At the ωB97X-D3(BJ) level, gaseous Cr(CO)4(PF3) (name: tetracarbonyl(trifluorophosphine)chromium) shows a shortest center-to-ligand Cr-C distance of 1.842 Å, a largest Cr–C separation between centre and ligand of 1.910 Å, a R_Cr–P of 2.195 Å, a θ_min(C–Cr–C) of 89 deg, a maximum C-Cr-C angle of 178 deg and a smallest angle between Cr–C and Cr–P bonds at the same Cr atom of 88 deg.